Relaxed structures from a DFT study of Al substituting for Si at the coincidence interface of C54 TiSi2(001) with bcc Ta(110)

They can include metastable forms and reference structures, such as a clean host or a free molecule. Learned potentials proposed many of the starting structures, and made any amorphous part.

A periodic cell (AlSi71Ta60Ti36), relaxed in r2SCAN with the first 33 atoms held:
168
Lattice="7.1153 4.1324 0 -7.2 12.3972 0 -0.6965 -0.1469 22.2986" pbc="T T T"
Ta 2.035 4.507 18.835
Ta 0.564 1.54 19.219
Ta -2.115 6.433 19.221
Ta 0.659 7.025 19.24
Ta 3.507 7.469 19.218
Ta -0.79 9.544 19.167
Ta -2.353 11.867 19.162
Ta -3.794 14.383 19.241
Ta -1.022 14.981 19.207
Ta -0.773 4.052 19.287
Ta 4.842 4.965 19.277
Ta -3.633 8.828 19.296
Ta 0.491 12.584 19.294
Ta 2.095 10.055 19.424
Ta -5.242 11.346 19.424
Si 4.44 3.232 21.324
Si -0.367 5.791 21.334
Si -2.848 10.268 21.32
Si -0.292 11.151 21.319
Si 2.057 1.671 21.457
Si -0.278 2.968 21.527
Ti 2.036 4.512 21.451
Si 4.355 6.055 21.519
Si -3.042 7.256 21.472
Si 2.013 7.353 21.452
Si -0.079 14.169 21.454
Ti -0.282 0.277 21.595
Ti -2.762 4.611 21.595
Ti -0.439 8.493 21.567
Ti -2.695 12.928 21.564
Ti -5.122 8.642 21.68
Si 1.973 9.988 21.915
Si -5.097 11.433 21.916
Si 3.979 3.994 1.296
Si 1.485 5.319 1.291
Ti -0.862 6.706 1.332
Ti -0.874 15.013 1.311
Ti 1.573 2.571 1.389
Si -0.776 3.96 1.38
Si 6.237 5.357 1.372
Ti 3.887 6.745 1.39
Si 1.533 8.114 1.372
Si -0.928 9.447 1.371
Si -0.803 12.27 1.355
Si -3.271 13.603 1.378
Si -3.208 8.123 1.487
Si 3.902 9.455 1.517
Ti -3.159 10.836 1.529
Ti 1.425 10.875 1.517
Si -5.636 12.265 1.516
Si 1.462 13.592 1.466
Ti -0.841 2.592 3.546
Ti 3.922 2.611 3.511
Si 1.585 4 3.491
Si 6.335 3.982 3.504
Si -0.893 5.325 3.527
Si 3.863 5.314 3.488
Ti 1.522 6.703 3.482
Si -0.834 8.124 3.517
Ti -0.862 10.867 3.538
Si -0.903 13.617 3.486
Si 1.514 1.232 3.577
Ti -3.212 6.714 3.605
Si 3.937 8.102 3.586
Si 1.487 9.427 3.565
Si -3.252 9.454 3.647
Ti -5.605 10.854 3.59
Si -3.214 12.278 3.573
Si 1.56 12.259 3.588
Ti 0.345 4.621 5.632
Ti 5.094 4.678 5.627
Si 2.736 6.046 5.624
Si 0.318 7.423 5.601
Ti 0.306 12.931 5.647
Si -2.05 14.278 5.612
Si 0.383 1.931 5.709
Si -2.082 3.265 5.719
Si 2.681 3.255 5.661
Si -4.437 7.41 5.68
Ti 2.705 8.78 5.71
Si -4.395 10.188 5.716
Si 0.374 10.209 5.663
Si -2.113 11.539 5.731
Si -6.821 11.591 5.668
Ti -4.449 12.937 5.66
Si -1.975 6.022 5.783
Ti -2.012 8.771 5.775
Si 0.277 6.066 7.602
Si 5.131 3.237 7.65
Si 0.299 14.352 7.683
Si 2.757 1.874 7.827
Ti 2.547 4.676 7.793
Si 5.061 6.023 7.811
Si 2.577 7.315 7.827
Ti -4.227 8.735 7.807
Ti 0.389 8.857 7.771
Si 2.765 10.24 7.796
Si 0.35 11.572 7.811
Ti 0.317 0.542 7.872
Si 0.202 3.257 7.899
Si -1.915 10.257 7.919
Al -4.399 11.548 7.907
Ti -1.99 12.978 7.871
Ti -2.135 4.628 8.006
Si -1.935 7.316 8.042
Si 3.964 3.843 9.573
Si -5.558 9.65 9.593
Ti 0.621 7.013 9.834
Si 2.705 8.778 9.811
Ti 1.435 2.294 9.942
Ti 1.608 11.057 9.945
Ti -0.892 14.99 9.851
Ti 3.814 6.526 9.968
Si 6.043 5.204 10.094
Ti -3.013 11.077 10.085
Si -0.562 12.401 10.093
Si -3.261 13.749 10.117
Si -0.874 3.88 10.223
Si -0.59 9.445 10.174
Si -5.612 12.029 10.185
Si -1.909 6.241 10.304
Si -3.473 8.564 10.383
Si 1.863 4.759 10.454
Ta 4.162 3.565 12.076
Ta -5.898 9.798 12.1
Ta -2.942 4.823 12.181
Ta -1.459 7.924 12.242
Ta 1.325 8.587 12.15
Ta -1.49 2.413 12.293
Ta -0.118 5.511 12.256
Ta -0.186 10.982 12.265
Ta -7.26 12.349 12.287
Ta -4.443 12.906 12.293
Ta -1.65 13.425 12.278
Ta -4.351 7.287 12.417
Ta 1.322 3.087 12.463
Ta 2.714 6.11 12.458
Ta -3.044 10.281 12.511
Ta 0.6 1.42 14.637
Ta -0.803 3.969 14.609
Ta 2.058 4.513 14.617
Ta 4.883 5.044 14.566
Ta -2.225 6.421 14.593
Ta 0.611 7.034 14.574
Ta 3.503 7.603 14.617
Ta -0.841 9.468 14.616
Ta 1.98 10.009 14.637
Ta -5.184 11.348 14.607
Ta -2.311 11.956 14.648
Ta 0.548 12.485 14.597
Ta -3.73 14.414 14.569
Ta -0.908 14.954 14.587
Ta -3.728 8.889 14.665
Ta -1.512 2.433 16.921
Ta 1.299 2.928 16.862
Ta 4.184 3.519 16.869
Ta -2.926 4.938 16.908
Ta -0.11 5.501 16.883
Ta 2.794 6.086 16.85
Ta -1.52 7.948 16.897
Ta 1.329 8.562 16.92
Ta -3.032 10.411 16.922
Ta -0.134 11.006 16.914
Ta -7.311 12.332 16.895
Ta -4.475 12.846 16.927
Ta -1.619 13.457 16.881
Ta -4.412 7.391 16.972
Ta -5.863 9.87 16.958

A periodic cell (AlSi71Ta60Ti36), relaxed in r2SCAN with the first 33 atoms held:
168
Lattice="7.1153 4.1324 0 -7.2 12.3972 0 -0.6965 -0.1469 22.2986" pbc="T T T"
Ta 2.035 4.507 18.835
Ta 0.564 1.54 19.219
Ta -2.115 6.433 19.221
Ta 0.659 7.025 19.24
Ta 3.507 7.469 19.218
Ta -0.79 9.544 19.167
Ta -2.353 11.867 19.162
Ta -3.794 14.383 19.241
Ta -1.022 14.981 19.207
Ta -0.773 4.052 19.287
Ta 4.842 4.965 19.277
Ta -3.633 8.828 19.296
Ta 0.491 12.584 19.294
Ta 2.095 10.055 19.424
Ta -5.242 11.346 19.424
Si 4.44 3.232 21.324
Si -0.367 5.791 21.334
Si -2.848 10.268 21.32
Si -0.292 11.151 21.319
Si 2.057 1.671 21.457
Si -0.278 2.968 21.527
Ti 2.036 4.512 21.451
Si 4.355 6.055 21.519
Si -3.042 7.256 21.472
Si 2.013 7.353 21.452
Si -0.079 14.169 21.454
Ti -0.282 0.277 21.595
Ti -2.762 4.611 21.595
Ti -0.439 8.493 21.567
Ti -2.695 12.928 21.564
Ti -5.122 8.642 21.68
Si 1.973 9.988 21.915
Si -5.097 11.433 21.916
Si 3.981 3.987 1.297
Si 1.488 5.312 1.292
Ti -0.859 6.699 1.331
Ti -0.872 15.009 1.312
Ti 1.575 2.562 1.396
Si -0.773 3.952 1.381
Si 6.239 5.353 1.373
Ti 3.888 6.739 1.389
Si 1.535 8.109 1.37
Si -0.925 9.443 1.368
Si -0.8 12.268 1.353
Si -3.269 13.597 1.382
Si -3.205 8.118 1.484
Si 3.904 9.448 1.515
Ti -3.158 10.837 1.53
Ti 1.428 10.871 1.517
Si -5.633 12.26 1.52
Si 1.467 13.591 1.468
Ti -0.825 2.58 3.55
Ti 3.935 2.604 3.513
Si 1.594 3.99 3.496
Si 6.345 3.98 3.5
Si -0.881 5.316 3.53
Si 3.873 5.307 3.485
Ti 1.534 6.697 3.481
Si -0.819 8.117 3.51
Ti -0.844 10.863 3.53
Si -0.894 13.61 3.485
Si 1.532 1.217 3.596
Ti -3.198 6.706 3.599
Si 3.951 8.094 3.583
Si -3.236 9.447 3.636
Si 1.499 9.422 3.564
Ti -5.593 10.848 3.597
Si -3.206 12.274 3.587
Si 1.576 12.254 3.587
Ti 0.355 4.607 5.639
Ti 5.096 4.657 5.625
Si 2.748 6.034 5.619
Si 0.33 7.415 5.6
Ti 0.326 12.927 5.643
Si -2.047 14.258 5.619
Si 0.39 1.905 5.722
Si 2.688 3.24 5.659
Si -2.069 3.25 5.716
Si -4.419 7.396 5.678
Ti 2.721 8.77 5.704
Si -4.368 10.186 5.714
Si 0.387 10.207 5.663
Si -2.07 11.52 5.71
Si -6.855 11.555 5.665
Ti -4.444 12.895 5.719
Si -1.958 6.014 5.776
Ti -2.002 8.758 5.76
Si 0.299 6.066 7.605
Si 5.164 3.219 7.656
Si 0.31 14.329 7.696
Si 2.776 1.906 7.84
Ti 2.562 4.666 7.786
Si 5.081 6.002 7.802
Si 2.602 7.299 7.816
Ti -4.172 8.745 7.767
Ti 0.423 8.852 7.769
Si 2.79 10.226 7.79
Si 0.403 11.606 7.828
Ti 0.381 0.5 7.883
Si 0.22 3.24 7.902
Si -1.855 10.235 7.876
Si -4.416 11.491 7.904
Ti -2.031 12.937 7.869
Ti -2.112 4.617 7.997
Si -1.929 7.317 8.041
Si 3.98 3.839 9.569
Al -5.506 9.586 9.662
Ti 0.655 7.03 9.833
Si 2.754 8.737 9.809
Ti 1.45 2.278 9.949
Ti -0.894 14.991 9.875
Ti 3.837 6.494 9.954
Ti 1.611 10.946 9.953
Ti -2.999 11.078 9.986
Si 6.064 5.204 10.088
Si -0.563 12.394 10.086
Si -3.255 13.765 10.14
Si -0.862 3.859 10.222
Si -0.614 9.435 10.168
Si -5.613 12.016 10.198
Si -1.856 6.206 10.276
Si -3.358 8.484 10.278
Si 1.868 4.754 10.45
Ta 4.128 3.578 12.084
Ta -2.969 4.866 12.18
Ta -0.131 5.528 12.25
Ta -1.492 7.932 12.224
Ta 1.302 8.611 12.152
Ta -5.967 9.877 12.206
Ta -1.513 2.43 12.293
Ta -0.212 10.992 12.261
Ta -7.291 12.381 12.308
Ta -4.468 12.934 12.303
Ta -1.667 13.433 12.287
Ta 2.7 6.139 12.439
Ta -4.4 7.378 12.394
Ta 1.297 3.102 12.46
Ta -3.087 10.3 12.456
Ta 0.583 1.442 14.647
Ta -0.822 3.988 14.607
Ta 2.041 4.532 14.615
Ta 4.859 5.063 14.567
Ta -2.244 6.438 14.582
Ta 0.596 7.051 14.569
Ta 3.486 7.623 14.609
Ta -3.748 8.912 14.638
Ta -0.86 9.478 14.601
Ta 1.97 10.028 14.617
Ta -5.201 11.372 14.626
Ta -2.332 11.955 14.637
Ta 0.52 12.495 14.609
Ta -3.749 14.43 14.575
Ta -0.927 14.969 14.607
Ta 2.783 6.098 16.849
Ta -1.522 2.447 16.922
Ta 1.286 2.94 16.863
Ta 4.175 3.526 16.868
Ta -2.936 4.948 16.904
Ta -0.119 5.511 16.881
Ta -1.53 7.954 16.89
Ta 1.321 8.572 16.915
Ta -3.039 10.412 16.916
Ta -0.143 11.008 16.912
Ta -7.323 12.341 16.903
Ta -4.483 12.852 16.931
Ta -1.629 13.458 16.884
Ta -4.419 7.397 16.963
Ta -5.872 9.876 16.965

A slab (AlSi71Ta60Ti36), relaxed in r2SCAN with the first 33 atoms held:
168
Lattice="7.1153 4.1324 0 -7.2 12.3972 0 0 0 33.49" pbc="T T F"
Ta 2.035 4.507 12.971
Ta -0.79 9.544 13.303
Ta -2.353 11.867 13.297
Ta -1.022 14.981 13.343
Ta 0.564 1.54 13.354
Ta 3.406 1.986 13.377
Ta -0.773 4.052 13.422
Ta 4.842 4.965 13.412
Ta -2.115 6.433 13.356
Ta 0.659 7.025 13.376
Ta 3.507 7.469 13.354
Ta -3.633 8.828 13.431
Ta 0.491 12.584 13.43
Ta 2.095 10.055 13.56
Ta -5.242 11.346 13.56
Si 4.44 3.232 15.46
Si -0.367 5.791 15.47
Si -2.848 10.268 15.456
Si -0.292 11.151 15.455
Si 2.057 1.671 15.593
Ti 2.036 4.512 15.587
Si -3.042 7.256 15.608
Si 2.013 7.353 15.588
Si -0.079 14.169 15.589
Si -0.278 2.968 15.663
Ti 6.833 4.409 15.73
Si 4.355 6.055 15.655
Ti -0.439 8.493 15.702
Ti 4.353 8.743 15.731
Ti -2.695 12.928 15.699
Ti 1.993 12.774 15.815
Si 1.973 9.988 16.05
Si -5.097 11.433 16.051
Ta 1.314 2.972 6.507
Ta 4.163 3.527 6.511
Ta -0.099 5.486 6.513
Ta 2.75 6.041 6.508
Ta 5.59 6.573 6.518
Ta -1.557 7.955 6.532
Ta 1.311 8.522 6.531
Ta 4.16 9.089 6.517
Ta -2.995 10.424 6.543
Ta -0.142 10.983 6.543
Ta 2.704 11.539 6.54
Ta -4.448 12.887 6.529
Ta -1.579 13.453 6.53
Ta 1.275 14.002 6.538
Ta -0.18 16.454 6.515
Ta 0.605 1.456 8.72
Ta -0.818 3.963 8.709
Ta 2.033 4.506 8.686
Ta 4.882 5.051 8.707
Ta -2.239 6.445 8.746
Ta 0.606 7.007 8.72
Ta 3.459 7.557 8.721
Ta -0.834 9.474 8.749
Ta -2.303 11.934 8.747
Ta -3.742 14.402 8.717
Ta -0.898 14.964 8.742
Ta -3.698 8.911 8.771
Ta 2.022 10.036 8.766
Ta -5.159 11.373 8.764
Ta 0.561 12.497 8.77
Ta 1.278 2.923 10.995
Ta 4.162 3.523 11.012
Ta 6.998 4.079 11.043
Ta -0.098 5.489 11.016
Ta 2.787 6.09 10.993
Ta 5.591 6.574 11.049
Ta -1.533 7.944 11.043
Ta 4.183 9.068 11.049
Ta -1.605 13.462 11.036
Ta 1.333 8.558 11.07
Ta -3.012 10.414 11.061
Ta -0.126 10.993 11.062
Ta 2.705 11.528 11.111
Ta -4.469 12.851 11.068
Ta 1.272 14.013 11.108
Si 3.285 3.849 17.743
Si 0.792 5.177 17.741
Ti 0.879 2.432 17.832
Si -1.467 3.815 17.812
Si 5.542 5.21 17.808
Ti -1.558 6.554 17.762
Ti 3.196 6.595 17.829
Si 0.837 7.957 17.813
Si -1.628 9.288 17.808
Si -1.502 12.131 17.799
Si -3.97 13.463 17.817
Ti -1.57 14.868 17.754
Si -3.899 7.976 17.907
Si 3.205 9.302 17.948
Ti 0.726 10.728 17.95
Si -6.332 12.122 17.948
Si 0.767 13.452 17.898
Ti -3.855 10.695 17.957
Si 5.647 3.846 19.948
Si 3.174 5.165 19.946
Si -1.506 7.954 19.944
Si -1.618 13.472 19.94
Si 0.833 1.083 20.008
Ti 3.23 2.468 19.962
Si 0.893 3.862 19.956
Si -1.58 5.17 19.953
Ti 0.841 6.558 19.954
Ti 5.587 6.581 19.972
Si 3.246 7.952 20.014
Si -3.967 9.306 20.048
Si 0.79 9.278 19.995
Ti -1.565 10.713 19.97
Ti 3.192 10.707 20.019
Si -3.911 12.14 20.011
Si 0.835 12.116 20.026
Ti 0.81 14.842 20.023
Si -0.305 1.783 22.096
Si 2.005 3.147 22.117
Ti -0.344 4.526 22.113
Ti 4.417 4.511 22.095
Si -2.67 5.9 22.126
Si 2.073 5.905 22.124
Si -0.387 7.232 22.111
Si 4.366 7.239 22.133
Ti -2.717 8.628 22.13
Ti 2.007 8.631 22.124
Si -0.345 10.025 22.091
Si -5.078 10.054 22.148
Si -2.79 11.395 22.125
Si 1.965 11.412 22.103
Ti -5.155 12.782 22.122
Ti -0.39 12.796 22.107
Si -2.74 14.17 22.102
Si -0.445 15.503 22.1
Si -0.35 3.128 24.233
Si 4.356 3.117 24.224
Ti 6.796 4.49 24.196
Si -0.27 5.928 24.247
Si -2.923 7.241 24.241
Ti -0.279 8.675 24.23
Si 2.061 10.086 24.213
Si -0.37 11.388 24.21
Si 2.037 1.757 24.267
Ti 2.005 4.541 24.338
Si 4.467 5.866 24.26
Si 1.997 7.249 24.29
Ti 4.355 8.622 24.318
Si -2.677 9.999 24.279
Si -5.161 11.395 24.299
Ti -2.756 12.791 24.296
Ti 2.006 12.781 24.255
Si -0.315 14.183 24.278
Si -1.837 6.223 26.085
Si -1.502 3.528 26.324
Si 2.478 8.839 26.255
Si -1.393 11.99 26.309
Ti -1.709 14.673 26.334
Ti 0.784 2.416 26.396
Si 3.268 3.677 26.441
Si 5.613 4.986 26.388
Ti 3.276 6.402 26.408
Ti 0.473 7.189 26.393
Si -1.542 9.402 26.422
Ti -3.842 10.659 26.392
Ti 0.818 10.721 26.375
Si -4.185 13.452 26.385
Al -6.367 11.955 26.504
Si 0.783 13.465 26.451
Si -4.183 8.087 26.604
Si 1.285 4.801 26.986

A slab (AlSi71Ta60Ti36), relaxed in r2SCAN with the first 33 atoms held:
168
Lattice="7.1153 4.1324 0 -7.2 12.3972 0 0 0 33.49" pbc="T T F"
Ta 2.035 4.507 12.971
Ta -0.79 9.544 13.303
Ta -2.353 11.867 13.297
Ta -1.022 14.981 13.343
Ta 0.564 1.54 13.354
Ta 3.406 1.986 13.377
Ta -0.773 4.052 13.422
Ta 4.842 4.965 13.412
Ta -2.115 6.433 13.356
Ta 0.659 7.025 13.376
Ta 3.507 7.469 13.354
Ta -3.633 8.828 13.431
Ta 0.491 12.584 13.43
Ta 2.095 10.055 13.56
Ta -5.242 11.346 13.56
Si 4.44 3.232 15.46
Si -0.367 5.791 15.47
Si -2.848 10.268 15.456
Si -0.292 11.151 15.455
Si 2.057 1.671 15.593
Ti 2.036 4.512 15.587
Si -3.042 7.256 15.608
Si 2.013 7.353 15.588
Si -0.079 14.169 15.589
Si -0.278 2.968 15.663
Ti 6.833 4.409 15.73
Si 4.355 6.055 15.655
Ti -0.439 8.493 15.702
Ti 4.353 8.743 15.731
Ti -2.695 12.928 15.699
Ti 1.993 12.774 15.815
Si 1.973 9.988 16.05
Si -5.097 11.433 16.051
Ta 1.314 2.972 6.508
Ta 4.163 3.527 6.511
Ta -0.099 5.485 6.513
Ta 2.75 6.04 6.508
Ta 5.59 6.573 6.518
Ta -1.557 7.955 6.532
Ta 1.312 8.522 6.531
Ta 4.16 9.088 6.517
Ta -2.995 10.424 6.543
Ta -0.142 10.983 6.543
Ta 2.704 11.539 6.54
Ta -4.447 12.886 6.529
Ta -1.579 13.453 6.53
Ta 1.275 14.001 6.538
Ta -0.18 16.454 6.515
Ta 0.606 1.456 8.72
Ta -0.817 3.962 8.709
Ta 2.033 4.506 8.686
Ta 4.882 5.05 8.707
Ta -2.239 6.444 8.746
Ta 0.606 7.007 8.72
Ta 3.459 7.556 8.721
Ta -0.834 9.473 8.749
Ta -2.303 11.934 8.747
Ta -3.742 14.402 8.718
Ta -0.898 14.964 8.743
Ta -3.698 8.911 8.771
Ta 2.022 10.036 8.766
Ta -5.159 11.372 8.764
Ta 0.561 12.496 8.77
Ta 1.278 2.922 10.995
Ta 4.162 3.523 11.012
Ta 6.998 4.079 11.043
Ta -0.098 5.489 11.016
Ta 2.787 6.09 10.993
Ta 5.591 6.574 11.049
Ta -1.533 7.944 11.042
Ta 4.183 9.068 11.049
Ta -1.605 13.462 11.036
Ta 1.333 8.558 11.07
Ta -3.012 10.413 11.061
Ta -0.126 10.993 11.063
Ta 2.705 11.528 11.11
Ta -4.469 12.851 11.068
Ta 1.272 14.013 11.108
Si 3.286 3.853 17.741
Si 0.79 5.179 17.743
Ti 0.881 2.434 17.834
Si -1.467 3.815 17.815
Si 5.544 5.213 17.807
Ti -1.558 6.552 17.761
Ti 3.197 6.596 17.831
Si 0.84 7.955 17.815
Si -1.628 9.285 17.805
Si -1.502 12.127 17.793
Si -3.967 13.462 17.814
Ti -1.568 14.868 17.751
Si -3.898 7.969 17.906
Si -6.332 12.123 17.947
Si 0.767 13.446 17.899
Si 3.203 9.302 17.953
Ti -3.856 10.692 17.952
Ti 0.727 10.724 17.954
Si 5.645 3.848 19.94
Si 3.17 5.168 19.949
Si -1.5 7.95 19.942
Si -1.614 13.47 19.929
Si 0.832 1.084 20.009
Ti 3.226 2.47 19.952
Si 0.891 3.866 19.961
Si -1.576 5.17 19.957
Ti 0.842 6.558 19.961
Ti 5.588 6.578 19.977
Si 3.247 7.951 20.022
Si -3.962 9.303 20.039
Si 0.791 9.275 20.005
Ti -1.557 10.709 19.962
Ti 3.193 10.706 20.028
Si -3.913 12.137 20
Si 0.845 12.112 20.03
Ti 0.812 14.841 20.019
Si -0.297 1.787 22.108
Si 2.004 3.145 22.122
Ti -0.338 4.529 22.126
Ti 4.418 4.517 22.089
Si -2.664 5.885 22.123
Si 2.068 5.915 22.139
Si -0.381 7.244 22.12
Si 4.374 7.244 22.137
Ti -2.714 8.624 22.119
Ti 2.011 8.639 22.139
Si -5.087 10.018 22.134
Si -0.337 10.03 22.106
Si -2.787 11.373 22.09
Si 1.965 11.396 22.125
Ti -5.144 12.783 22.116
Ti -0.4 12.782 22.1
Si -2.743 14.184 22.069
Si -0.443 15.519 22.088
Si 4.373 3.112 24.219
Ti 6.817 4.485 24.222
Si 4.457 5.873 24.247
Si -2.883 7.24 24.21
Si -5.15 11.379 24.249
Si -0.419 11.411 24.224
Ti -2.769 12.787 24.199
Si -0.343 14.174 24.224
Si 2.1 1.768 24.268
Si -0.322 3.123 24.258
Ti 2.02 4.537 24.341
Si -0.25 5.935 24.251
Si 2.009 7.276 24.297
Ti 4.366 8.612 24.335
Ti -0.306 8.686 24.265
Si -2.738 9.986 24.28
Si 2.055 10.089 24.266
Ti 1.994 12.77 24.268
Si -1.803 6.19 26.106
Si 2.531 8.964 26.349
Si -1.573 12.07 26.314
Ti 0.84 2.336 26.408
Si -1.441 3.512 26.367
Si 3.334 3.706 26.44
Si 5.578 5.075 26.36
Ti 3.276 6.463 26.401
Ti 0.543 7.15 26.383
Si -1.653 9.42 26.433
Ti -3.944 10.709 26.377
Ti 0.703 10.712 26.378
Si -6.281 11.979 26.355
Si -3.947 13.42 26.372
Si 0.711 13.44 26.355
Ti -1.582 14.796 26.351
Al -3.865 7.778 26.567
Si 1.337 4.764 26.994

A slab (AlSi71Ta60Ti36), relaxed in r2SCAN with the first 33 atoms held:
168
Lattice="7.1153 4.1324 0 -7.2 12.3972 0 0 0 33.49" pbc="T T F"
Ta 2.035 4.507 12.971
Ta -0.79 9.544 13.303
Ta -2.353 11.867 13.297
Ta -1.022 14.981 13.343
Ta 0.564 1.54 13.354
Ta 3.406 1.986 13.377
Ta -0.773 4.052 13.422
Ta 4.842 4.965 13.412
Ta -2.115 6.433 13.356
Ta 0.659 7.025 13.376
Ta 3.507 7.469 13.354
Ta -3.633 8.828 13.431
Ta 0.491 12.584 13.43
Ta 2.095 10.055 13.56
Ta -5.242 11.346 13.56
Si 4.44 3.232 15.46
Si -0.367 5.791 15.47
Si -2.848 10.268 15.456
Si -0.292 11.151 15.455
Si 2.057 1.671 15.593
Ti 2.036 4.512 15.587
Si -3.042 7.256 15.608
Si 2.013 7.353 15.588
Si -0.079 14.169 15.589
Si -0.278 2.968 15.663
Ti 6.833 4.409 15.73
Si 4.355 6.055 15.655
Ti -0.439 8.493 15.702
Ti 4.353 8.743 15.731
Ti -2.695 12.928 15.699
Ti 1.993 12.774 15.815
Si 1.973 9.988 16.05
Si -5.097 11.433 16.051
Ta 1.314 2.973 6.507
Ta 4.163 3.528 6.511
Ta -0.099 5.486 6.513
Ta 2.75 6.041 6.508
Ta 5.59 6.573 6.518
Ta -1.557 7.955 6.532
Ta 1.311 8.522 6.531
Ta 4.16 9.089 6.517
Ta -2.995 10.424 6.543
Ta -0.142 10.984 6.543
Ta 2.704 11.539 6.54
Ta -4.448 12.887 6.529
Ta -1.579 13.453 6.53
Ta 1.274 14.002 6.538
Ta -0.18 16.454 6.515
Ta 0.605 1.456 8.72
Ta -0.818 3.963 8.709
Ta 2.032 4.507 8.686
Ta 4.882 5.051 8.707
Ta -2.239 6.445 8.747
Ta 0.606 7.007 8.72
Ta 3.459 7.557 8.721
Ta -0.834 9.474 8.749
Ta -2.303 11.934 8.747
Ta -3.742 14.402 8.717
Ta -0.898 14.964 8.743
Ta -3.698 8.911 8.771
Ta 2.022 10.036 8.767
Ta -5.159 11.373 8.764
Ta 0.56 12.497 8.77
Ta 1.278 2.922 10.995
Ta 4.162 3.523 11.012
Ta 6.998 4.079 11.043
Ta -0.097 5.489 11.017
Ta 2.787 6.09 10.993
Ta 5.591 6.574 11.049
Ta -1.533 7.944 11.043
Ta 4.183 9.068 11.049
Ta -1.605 13.463 11.036
Ta 1.333 8.558 11.07
Ta -3.012 10.414 11.061
Ta -0.126 10.993 11.063
Ta 2.705 11.528 11.111
Ta -4.469 12.851 11.068
Ta 1.272 14.013 11.108
Si 3.287 3.854 17.746
Si 0.791 5.178 17.746
Ti 0.882 2.434 17.834
Si -1.466 3.812 17.811
Si 5.542 5.212 17.809
Ti -1.559 6.551 17.758
Ti 3.197 6.595 17.833
Si 0.839 7.952 17.817
Si -1.629 9.286 17.806
Si -1.504 12.128 17.798
Si -3.967 13.466 17.817
Ti -1.569 14.87 17.753
Si -3.9 7.971 17.902
Si -6.331 12.125 17.945
Si 0.766 13.448 17.895
Si 3.202 9.299 17.95
Ti -3.856 10.694 17.951
Ti 0.725 10.723 17.953
Si 5.642 3.851 19.946
Si -1.504 7.95 19.936
Si -1.616 13.472 19.934
Si 0.832 1.084 20.009
Ti 3.226 2.473 19.963
Si 0.895 3.865 19.96
Si -1.57 5.167 19.95
Si 3.171 5.168 19.957
Ti 0.842 6.557 19.969
Ti 5.587 6.581 19.974
Si 3.247 7.95 20.023
Si -3.971 9.307 20.032
Si 0.79 9.275 20.007
Ti -1.562 10.706 19.968
Ti 3.193 10.707 20.017
Si -3.916 12.14 19.998
Si 0.835 12.114 20.024
Ti 0.804 14.844 20.015
Si -0.288 1.802 22.099
Si 2.009 3.163 22.139
Ti -0.343 4.521 22.125
Ti 4.429 4.536 22.104
Si -2.666 5.875 22.11
Si -0.393 7.247 22.114
Si 4.372 7.252 22.143
Ti -2.729 8.633 22.102
Ti 2.012 8.629 22.142
Si -5.09 10.039 22.126
Si -0.348 10.01 22.12
Si -2.793 11.383 22.095
Si 1.947 11.384 22.099
Ti -5.145 12.786 22.116
Ti -0.4 12.782 22.101
Si -2.745 14.183 22.079
Si -0.442 15.52 22.092
Si 2.065 5.903 22.16
Si -3.001 7.229 24.138
Si 2.085 1.773 24.247
Si 4.4 3.116 24.213
Ti 6.825 4.5 24.214
Si -0.271 5.943 24.241
Si -0.419 11.389 24.233
Ti -2.751 12.783 24.218
Ti 1.969 12.77 24.234
Si -0.33 14.169 24.23
Si -0.365 3.073 24.282
Si 4.495 5.911 24.272
Si 2.031 7.256 24.311
Ti -0.331 8.643 24.297
Ti 4.357 8.667 24.324
Si -2.733 10.012 24.26
Si 2.023 10.056 24.25
Si -5.164 11.384 24.271
Ti 1.997 4.545 24.41
Si -1.885 6.743 26.087
Si 2.515 8.851 26.308
Si -1.485 12.093 26.334
Si -4.014 13.461 26.339
Ti -1.586 14.752 26.347
Ti 0.899 2.306 26.411
Si 3.435 3.703 26.413
Al -0.85 4.42 26.363
Si 5.699 5.095 26.439
Ti 3.36 6.445 26.418
Ti 0.615 6.995 26.426
Si -1.61 9.508 26.408
Ti -3.929 10.702 26.396
Ti 0.78 10.731 26.379
Si -6.363 11.996 26.387
Si 0.792 13.465 26.399
Si -4.157 8.091 26.571
Si 1.503 4.75 27.224
